Simulation summary

At the PBEsol level, GdLaO3 in No. 156 shows a net magnetization of 1.4 μB per atom.